Computed values

DD-PBE0 on HSE06 geometries run on HfZrO4 (Pc), Ti on Hf's site next to Y on Zr's site, polar orthorhombic phase, Hf and Zr in alternate (001) planes, charge 0, spin 1/2, about C1 symmetry, nucleus: Zr with 7 O at 1.98 to 2.29 Å, 3.15 Å from the atom with the most spin (remark: a lower, rearranged state exists) finished: Voronoi atomic spin population ρ = -0.006 electrons
ωB97X-D3(BJ) run on saddle point for the gas-phase SiHCl2I + HI → SiCl2I2 + H2 protonolysis reaction, on the singlet potential energy surface finished: hydrogen–hydrogen separation in the developing bond = 0.92 Å, H-H Mayer bond order (forming bond) = 0.42
DFT (PBEsol) run on CuLaP2Se6 monolayer isostructural with monolayer CuInP2S6, dipole-up state, relaxation started from a polar geometry (remark: not checked against measurements; another form is lower than the polar one) finished: energy of the valence band top measured from the vacuum level above = -5.662 eV, CBM energy referenced to the top-surface vacuum level = -4.185 eV
HSE06 hybrid DFT run on Gd–Ge co-doped polar o-phase Hf0.5Zr0.5O2 (Pca2_1) with Gd on 6.25% and Ge on 3.12% of cation sites, compensated by vacancies on 1.56% of O sites, relaxed lattice parameters and positions (zero stress), one Zr15Hf14Gd2GeO63 SQS, no configurational averaging finished: mean static relative permittivity at constant strain = 24.1, static dielectric constant along the long a axis at fixed strain = 20.2, clamped static relative permittivity along b = 25.2, static k value along the polar c axis at fixed strain = 27.0
DFT (PBEsol) run on polar HfO2 (Pca2_1, No. 29) with 12.5% overall cation-site La occupancy built up by successively filling adjacent cation layers parallel to the bc plane and 3.12% of the O positions left empty to compensate, fully relaxed (zero stress), Hf28La4O62 supercell, single ferroelectric domain, Voigt axes 1 ∥ long lattice vector and 3 ∥ P counted from fluorite (remark: not checked against measurements) finished: piezoelectric tensor component e33 = -0.65 C m⁻², piezoelectric tensor component e31 = -0.59 C m⁻², piezoelectric tensor component e32 = -0.77 C m⁻², piezoelectric tensor component e15 = 0.04 C m⁻², piezoelectric tensor component e24 = 0.81 C m⁻²
rev-vdW-DF2 run on bare buckled-dimer Ge(100)-p(2×2) surface, band of the antisymmetric C-H stretch of CH2 bonded to C and N (the higher in wavenumber of 2 such; 2 modes per cell) at the reacting site after the step Hf(NEtMe)4 → Hf(NEtMe)3* + NEtMe*, cell covering 1.3 square nanometres (remark: not checked against measurements; the product may have lower forms) finished: IR band intensity per simulation cell (electric field along the surface normal) = 2.0 km/mol
BEEF-vdW on rev-vdW-DF2 geometries run on Ta-terminated (0001) face of θ-TaN, ordered monolayer of the amine C4H11N (R-NH2 → RNH2*, R = butyl), packing density 5.38 molecules/nm², 2 per supercell (remark: this kind of calculation missed its lab check; such changes were mostly too negative) finished: work-function modification Δϕ due to the coating = -3.10 eV
PBEsol on rescaled r2SCAN geometries run on gallium phosphide (F-43m), cleavage along the (111) plane, complementary Ga- and P-terminated surfaces, initial interplanar distance 2.36 Å at the cleavage plane (remark: not checked against measurements) finished: critical stress σc for rigid cleavage, estimated at the r²SCAN peak-stress opening = 19.8 GPa
r2SCAN+rVV10 run on CO2 adsorbed on fluorinated bixbyite In2O3(111), with 3.4 bridging F per nm², coverage 0.56 per nm², intact (remark: a bond of the surface opens) finished: adsorption-induced deformation energy of the surface = 1.31 eV, adsorbate contribution to the deformation energy = 2.62 eV, interaction energy of the deformed adsorbate and surface = -4.47 eV, nonlocal dispersion component of E_ads = -0.22 eV, change in zero-point energy upon adsorption = 0.07 eV, maximum harmonic frequency of the adsorbate = 1653 cm⁻¹
RPBE on rescaled r2SCAN geometries run on Al3Zr (I4/mmm), free-standing 3.66 nm thick (001) film, D023 structure, 25 atomic layers, both faces Al-terminated and cut 2.14 Å above the next Al/Zr layer (remark: not checked against measurements) finished: per-atom excess energy E_exc vs. bulk (0 K, extra atoms vs. Al metal) = 0.072 eV atom⁻¹, surface energy per nominal area at 0 K (excess atoms referenced to Al metal) = 1.21 J m-2
LAK on r2SCAN geometries run on a-GaZnO (Ga:Zn = 2:1), O atom (of a hydroxyl; neighbours Ga at 1.88 Å (which has 5 O), Zn at 1.90 Å (4 O); H at 0.989 Å; 0.99 Å from the defect) at interstitial H (charge +1; as a hydroxyl; nearest metals Ga at 2.4 Å, Zn at 2.5 Å, Zn at 2.6 Å, Ga at 2.7 Å and Ga at 3.0 Å) (remark: such values missed their lab check; a learned potential made the glass; includes a lasting rearrangement of the glass) finished: C_Q (e²qQ/h) of ¹⁷O = 6.07 MHz, electric-field-gradient (EFG) asymmetry η = 0.50
DFT (PBEsol) run on otherwise H-terminated Si(001)-2×1, band of the symmetric As-H stretch of AsH2 bonded to Ge (one mode per cell) at the reacting site after the step AsH3(g) → AsH2* + H* (at the two atoms of one dimer (bare Ge and bare Ge)), cell covering 2.4 square nanometres (remark: not checked against measurements; the product may have lower forms) finished: IR band intensity per simulation cell (electric field along the surface normal) = 0.1 km/mol
DFT (PBEsol) run on O diffusion in bulk bcc Mo (remark: the same calculation in r2SCAN missed its lab check) finished: ΔE_sub of O relative to the most stable O state there = 0.28 eV
ωB97M-V/SMD//B3LYP-D4 run on Si-N bond breaking by H2O (H3PO4-assisted, aqueous, Si3N4 cluster model SiF3-NHSiF3), associative attack at 1 molar etchant, with 3 more water molecules included explicitly (remark: this method missed its lab check; no saddle was found, so a constrained structure stands in for it) finished: ΔE_elec of TS1 (Si-O formation) vs. separated reactants = -31.9 kJ mol⁻¹
RPBE run on Ag at the Ru/TiN coincidence phase boundary, (0001) plane of Ru against the Ti-terminated (111) plane of TiN, Γ = 1/1.01 atoms/nm², 16:13 interface supercell, twisted by 13.9°, TiN lattice strained 0.3% and 0.3% (remark: the same calculation in r2SCAN missed its lab check; an idealized interface, with no sites tried inside the TiN; the conductor would break within itself first) finished: change in ideal work of separation per segregant atom, Rice-Wang thermodynamic model, segregant on the Ru fracture surface (negative if embrittling) = -1.40 eV
PBEsol on HSE06 geometries run on C (Fd-3m), Sn on C's site next to a vacancy of C, charge -1, spin 1/2, about C2h symmetry, nucleus: C with 4 C at 1.52 to 1.55 Å, 2.4 Å from the atom with the most spin, mean of 4 alike (remark: not a gapped ground state in this method) finished: isotropic ¹³C hyperfine coupling constant = 6.25 MHz, dipolar part of the ¹³C hyperfine interaction, (A∥ − A_iso)/2 = 1.40 MHz, Voronoi atomic spin population ρ = 0.010 electrons
RPBE//rev-vdW-DF2 run on the reaction HN(CH3)2* → N(CH3)2* + H* on Pt(111) (remark: not checked against measurements) finished: ΔrE for separately adsorbed species = 0.88 eV
TASK run on P_In near the interface of pseudomorphic In0.5Ga0.5As on InP(001), 1.0 Å from interface 1 on the InP side, at a site with 2 As and 2 P nearest neighbours (remark: one site in one model; one charge is only metastable; the same calculation in HSE06 missed its lab check) finished: 0/-1 CTL relative to the In0.5Ga0.5As VBM = 1.02 eV
HSE06 hybrid DFT run on alpha-quartz SiO2 (P3221), Zr on Si's site next to interstitial Cu, charge 0, spin 1/2, about C1 symmetry, nucleus: O with 2 Si at 1.63 to 1.64 Å and 1 Cu at 2.19 Å, 2.19 Å from the atom with the most spin (remark: this charge is never the stable one) finished: smallest-magnitude principal value of the ¹⁷O hyperfine tensor = -22.9 MHz, ¹⁷O A-tensor eigenvalue of intermediate magnitude = -23.1 MHz, ¹⁷O principal hyperfine coupling constant (largest in magnitude) = -28.9 MHz, core-polarization contribution to the ¹⁷O isotropic hyperfine coupling constant = 0.95 MHz
r2SCAN+rVV10//rev-vdW-DF2 run on SiH2I2* → SiH2I* + I* step on Si-terminated CoSi2(111) at a CH2CHCH2 precoverage of 6.3 nm⁻², 1.12 nm² of surface per periodic cell (remark: not checked against measurements; the surface itself rearranges; the layer rearranges into a higher form than its reference, and a lower one may exist; the search may have missed a lower arrangement of the layer) finished: ΔrE for separately adsorbed species = 1.63 eV
r2SCAN meta-GGA run on Mo at the Cu/TiN coincidence phase boundary with (111) planes facing each other and N-terminated TiN, most compressed Cu site substituted (one solute per 0.66 nm²), 4:3 commensurate cells, misorientation 30°, TiN strains -2.4% and -2.4% (remark: not checked against measurements; an idealized interface, with no sites tried inside the TiN; the two sides sheared, so it depends on the coverage) finished: segregation energy relative to a substitutional site in bulk Cu (negative = favorable segregation) = 0.45 eV
HSE06 hybrid DFT run on rutile tin dioxide (P4_2/mnm), H(i)–In(Sn), charge +1, spin 1/2, about C1 symmetry, nucleus: Sn with 6 O at 2.04 to 2.09 Å, 4.78 Å from the atom with the most spin finished: Voronoi atomic spin population ρ = 0.000 electrons, Nd↑ − Nd↓ in the atom's PAW sphere = 0.001 electrons
ωB97M-V/SMD//B3LYP-D4 run on the aqueous cleavage of the Al-N bond of Al(OH)F(H2O)-NHAl(OH)2(H2O) (a cluster model of AlN) by HCl, 3 further explicit waters, etchant at 1 mol/L, its parts already together, a path on which the metal first binds the new group (remark: this method missed its lab check; the change with temperature is unreliable; the metal has fewer neighbors than in many solids, so may react far more easily than its film; the metal may hold too few waters; ωB97M-V's barriers on metals are below measured ones; forms with a further bridge, which can be much lower, were left out) finished: ΔG‡(80 °C, largest rise from reactants or any earlier minimum) = 87.9 kJ mol⁻¹, common logarithm of the transition-state theory (TST) rate per bond per second with 1 molar pre-associated etchant at 80 °C = -0.1
optB88-vdW//rev-vdW-DF2 run on atomic Cl adsorbed on Si-terminated tetragonal MoSi2(112) precovered with 1.8 C6H6 per nm², 1.65 nm² of surface per periodic cell (remark: the same calculation in rev-vdW-DF2 missed its lab check on clean surfaces; an adsorbed state may be short-lived; the clean surface's cell may differ in width) finished: shift in adsorption energy vs. the clean surface (positive if weaker) = 0.06 eV
r2SCAN meta-GGA run on near-interface Si dangling bond with three Si back-bonds at HfO2/Si(001), 0.7 Å into the Si from interface 2, the lower (001) face of Si against HfO2, total charge 0, reaction: Si-H + H2O → Si-OH + H2 (remark: one path at one site in one model; an end point may not be fully relaxed; the path dips below its end; not checked against measurements) finished: product-state energy referenced to the isolated neutral passivated defect and gaseous H2O = -1.50 eV
LDA on r2SCAN+rVV10 geometries run on a free-standing (001) film of 6 cation layers cut from monoclinic (P21/c) ZrO2, 2×1 cell, bare, doped with 1 Ce for Zr per 54 Å² cell, dopants in the second cation layer (remark: the same calculation in r2SCAN+rVV10 missed its lab check) finished: E_seg of Ce from mid-film, negative = favorable = -0.341 eV per Ce
r2SCAN+rVV10//rev-vdW-DF2 run on reaction Ni(CH2CHCH2)(Cp)* → Ni(CH2CHCH2)* + (Cp)* on Ni-terminated δ-Ni2Si(100) (axes b < a < c) (remark: the same calculation in rev-vdW-DF2 missed its lab check; an adsorbate's ring lies on the surface, and has nearly left its metal; the saddle has no imaginary mode on a rigid slab) finished: transition-state energy relative to the adsorbed reactant = 0.26 eV
r2SCAN meta-GGA run on Nb (Im-3m), Fe on Nb's site at the top of the slip by 1/2[1-11] on (110) (remark: not checked against measurements) finished: segregation energy at the site closest to the fault plane (negative = bound) = 0.003 eV, change in fault energy per 1% of sites, estimated for a dilute random solid solution = 1.7 mJ/m²
r2SCAN on r2SCAN+rVV10 geometries run on pristine TiN (100) facet, N atom (in C3H10NSi; bonded to H and Si, and to Ti of the surface) of the adsorbed product of the step SiMe3(NHSiMe3) → SiMe3* + NHSiMe3*, adsorbed at a surface density of 0.86 × 10¹⁴ per cm² (remark: the program warned about the relaxation's electronic state; the product may have lower forms) finished: ground-state q_Bader(N) = -1.73 e
HSE06 ΔSCF run on nitrided SiO2 on the polar faces of 4H-SiC, Si atom (bonded to 2 O at 1.65 to 1.69 Å, 1 N at 1.76 Å and 1 C at 1.90 Å; 1.9 Å from the defect's centre; 2.1 Å into the amorphous SiO2 from the interface at the Si face (0001) of 4H-SiC) at an O vacancy (charge +1; spin moment 1 μB; 2.0 Å into the amorphous SiO2 from the interface at the Si face (0001) of 4H-SiC) in a stack (remark: atoms' shifts narrowly missed their lab check; one small model of the interface; the mean of any spin-split line; atoms move off their sites; the carrier is trapped on other atoms nearby; the frozen core made Si's shifts 12% too large in test molecules; includes this model's interface dipole) finished: ΔBE(Si 2p) vs. the interior average of defect-free 4H-SiC = 1.78 eV
RPBE on r2SCAN+rVV10 geometries run on shorted capacitor of (0001)-oriented wurtzite-type GaN with (001)-oriented, SrO-terminated SrNbO3 electrodes, single-domain ferroelectric 8 cation planes thick, misfit taken up by straining cubic perovskite SrNbO3, abrupt interfaces (remark: the same calculation in HSE06 missed its lab check; an electrode reconstructed; carriers spilled into the film in r2SCAN+rVV10, so barriers and fields reflect a pinned band edge, not the interface; in GaN, electron barriers came out too high and hole barriers too low) finished: electron barrier height for polarization directed away from the interface = 1.96 eV, electron barrier Φe at the interface with positive bound polarization charge = -0.65 eV, hole injection barrier at the electrode from which the polarization points away = 0.04 eV, p-type SBH (polarization into the interface) = 2.66 eV
RPBE//rev-vdW-DF2 run on reaction RhCp(CO)* → Rh(CO)* + (Cp)* on Rh(100) (remark: this method puts whole depositions too far uphill; a ligand is bound by another atom than usual; an adsorbate's ring lies on the surface, and has nearly left its metal) finished: ΔrE for separately adsorbed species = -0.51 eV